Computed values

According to MS-PBEl, Hf₄N [Cmce] (at 2.5 GPa) has an electronic DOS in a window of about ±0.2 eV centered on the Fermi energy of 0.567 states/eV per atom.
At the GGA-PBEsol level, U₂NBiSe₂ [P-4m2] shows an electronic DOS in a window of about ±0.2 eV centered on the Fermi energy of 1.948 states/eV per atom, a spin polarization near EF of 80.41 % and a largest local spin magnetic moment μ_spin of 2.066 μ_B.
According to r²SCAN+D3(BJ), IrSe₂ [R-3m] (remark: doubtful: the average over energy may be far from the value at the Fermi level itself, and can even change the other way) has an electronic DOS in a window of about ±0.2 eV centered on the Fermi energy of 0.887 states/eV per atom.
At the vdW-DF2 level, AlRh₂Mn [P4/mmm] shows an electronic DOS in a window of about ±0.2 eV centered on the Fermi energy of 0.469 states/eV per atom, an average band velocity magnitude at EF of 3.126 10⁵ m/s, a spin polarization near EF of 65.50 % and a largest local spin magnetic moment μ_spin of 3.376 μ_B.
At the GGA-PBEsol level, CuCoAl2 [P4/mmm] shows an electronic DOS in a window of about ±0.2 eV centered on the Fermi energy of 0.523 states/eV per atom, an average band velocity magnitude at EF of 4.716 10⁵ m/s, a G_VRH of 72.41 GPa, a VRH Young's modulus of 189.1 GPa, a single-crystal elastic constant C11 of 298.8 GPa and a single-crystal elastic constant C12 of 52.05 GPa.
At the r²SCAN level, Al₃Co₄Ti [P4/mmm] (+2.4% biaxial strain in the (110) plane) shows an electronic DOS in a window of about ±0.2 eV centered on the Fermi energy of 0.555 states/eV per atom, an energy difference ΔE with respect to the unstrained lattice of 14.34 meV/atom and an average in-plane stress (σxx + σyy)/2 (tensile > 0) of 8.155 GPa.
At the r²SCAN level, orthorhombic NiGe (+0.75% shear strain between [010] and [100]) shows an electronic DOS in a window of about ±0.2 eV centered on the Fermi energy of 0.302 states/eV per atom, an energy difference ΔE with respect to the unstrained lattice of 0.273 meV/atom and a τ_shear of 0.885 GPa.
According to LAK, Co₇Fe [Pmmm] has an electronic DOS in a window of about ±0.2 eV centered on the Fermi energy of 0.547 states/eV per atom, a spin polarization near EF of -58.97 % and a largest local spin magnetic moment μ_spin of 2.940 μ_B.
According to r²SCAN, hexagonal FeGe [P6/mmm] has an electronic DOS in a window of about ±0.2 eV centered on the Fermi energy of 0.522 states/eV per atom, a spin polarization near EF of 2.56 %, a G_VRH of 69.11 GPa, a VRH Young's modulus of 172.2 GPa, a single-crystal elastic constant C11 of 239.6 GPa and a single-crystal elastic constant C12 of 86.94 GPa.
According to optB88-vdW, CuZn₃La₄ [Pmm2] has an electronic DOS in a window of about ±0.2 eV centered on the Fermi energy of 1.169 states/eV per atom.
According to vdW-DF-C09, PtRu₂Ti [P4/mmm] has an electronic DOS in a window of about ±0.2 eV centered on the Fermi energy of 1.018 states/eV per atom and an average band velocity magnitude at EF of 4.119 10⁵ m/s.
At the DFT-LDA level, AlIrCo [F-43m] shows an electronic DOS in a window of about ±0.2 eV centered on the Fermi energy of 0.760 states/eV per atom, an average band velocity magnitude at EF of 3.267 10⁵ m/s, a spin polarization near EF of -64.11 % and a largest local spin magnetic moment μ_spin of 1.715 μ_B.